| Compound | Symmetry | Case | Method | Remark | Result |
|---|---|---|---|---|---|
| Pt2Ni2Cu5Al | C2 | Au substituting for Cu (next to 2 Al, 6 Cu, 2 Ni and 2 Pt), 1 in 15 | DFT (r2SCAN) | - | N(E) within ~0.4 eV of EF 0.519 states/eV per atom |
| tetragonal SnSTe | No. 109 | substitutional Se impurity at the Te site (Se(Te)), 1 out of 8 | DFT (r2SCAN) | - | N(E) within ~0.4 eV of EF 0.275 states/eV per atom |
| monoclinic CsPdTe | No. 12 | neutral missing Cs atom (v(Cs)), 36 atoms per supercell | v2-sregTM | - | N(E) within ~0.4 eV of EF 0.446 states/eV per atom |
| cubic Ca4Cu | No. 221 | substitutional Li impurity at the Cu site (Li(Cu)), 1 out of 8 | r2SCAN+SOC | - | energy of substitution 0.82 eV |
| triclinic K6CuSi2O8 | No. 2 | substitutional S impurity at the O site (S(O)) (site 3 of 4), 12.5% S substitution | PBEsol+SOC | doubtful | theoretical max. energy gap near EF 1.172 eV |
| La3AgSnSe7 | P63 | I substituting for Se (site 2 of 3), 1 in 14 | DFT (r2SCAN) | doubtful: the moment doesn't fit the electron count, so bands are partly filled on this k-mesh | total spin moment ms of the cell 0.884 μ_B; maximum site-projected spin moment 0.136 μ_B |
| orthorhombic HfTa5Mn6 | No. 65 | - | PBEsol+DMFT | - | largest long-lived d-shell local moment in the paramagnetic state 0.172 μ_B; largest equal-time local magnetic moment of any d shell 1.760 μ_B; quasiparticle mass renormalisation 1.238 |
| orthorhombic La2AlSi | No. 26 | neutral Al on the La site (Al(La)) (7-fold site), 32-atom supercell, referenced to the pure elements | DFT (r2SCAN) | - | formation energy 2.07 eV |
| TaSnPtS6 | P1 | Nb substituting for Ta, 1 in 4 | SOGGA | doubtful: it includes the strain energy of another functional's geometry | energy of substitution -0.63 eV |
| monoclinic Co2Ag3Cu3 | No. 12 | - | PBEsol+DMFT | - | largest long-lived d-shell local moment in the paramagnetic state 1.349 μ_B; largest equal-time local magnetic moment of any d shell 1.773 μ_B; quasiparticle mass renormalisation 4.104 |
| tetragonal Y2FePt3Ge4 | No. 115 | substitutional Pd impurity at the Pt site (Pd(Pt)) (4-fold site), 1 out of 12 | MACE-MPA-0 (machine-learned potential) | - | energy of substitution 0.27 eV |
| orthorhombic Mo5RuIrAl | No. 25 | neutral missing Mo atom (v(Mo)) (site 1 of 3), 32-atom supercell, referenced to the pure elements | PET-OMat-S (machine-learned potential) | - | formation energy 2.65 eV |
| orthorhombic Ta3Pd(100) | No. 65 | 6.9 Å thin film | HSE12s | - | theoretical E_gap 0.00 eV |
| MnTeMoO6 | P21212 | sheet, 1 layer | HSE03 | not the ground state | ionization potential 7.32 eV |
| orthorhombic ordered Hf0.5Ti0.5Si2 | No. 51 | - | DFT (r2SCAN) | - | heat of formation -0.55 eV per atom |
| tetragonal ordered Cd0.2Zn0.8S0.2Se0.8 | No. 119 | - | DFT-LDA | doubtful: it includes the strain energy of another functional's geometry | heat of formation -0.67 eV per atom |
| RhPtCu2 | R3m | (11-20) surface, 8.0 Å film | r2SCAN+SOC | - | theoretical E_gap 0.00 eV |
| tetragonal Hf8Co4CuRh3 | No. 139 | - | DFT (PBEsol) | - | total magnetic moment per atom 0.09 μB/atom |
| Co2Pd2Ni3 | R3m | (11-20) surface, 3.9 Å film | EAM (force field) | - | specific surface energy 1.95 J m⁻² |
| Ti5Pd2NiSi8 | Pm | Ta substituting for Ti (site 3 of 5), 20% Ta | DFT (r2SCAN) | - | unit cell dimension a 6.367 Å; unit-cell parameter b 3.707 Å; length of lattice vector c 9.806 Å; ⟨dNN⟩ (dopant site, 7-fold coordination) 2.624 Å; volumetric strain based on volume per atom 0.605 % |
| monoclinic ordered Sn0.5Ge0.5 | No. 8 | substitutional As impurity at the Ge site (As(Ge)) (next to 2 Ge and 2 Sn), 1 out of 18 | DFT (r2SCAN) | - | unit cell dimension a 14.34 Å; unit-cell parameter b 4.367 Å; length of lattice vector c 6.119 Å; ⟨dNN⟩ (dopant site, 4-fold coordination) 2.653 Å; volumetric strain based on volume per atom 0.543 % |
| ZrIn7S8 | Cm | close pair | hybrid DFT (HSE06) | doubtful: it includes the strain energy of another functional's geometry | pair interaction energy (negative = attractive) -0.478 eV |
| hexagonal Ni7Ge4 | No. 187 | neutral missing Ge atom (v(Ge)) (10-fold site), 33-atom cell, Ni-rich growth conditions | SevenNet-l3i5 (machine-learned potential) | - | formation energy 0.31 eV |
| MgCd2Hg2Se5 | I-4m2 | (100) surface, 8.6 Å film | hybrid DFT (HSE06) | - | theoretical E_gap 1.76 eV |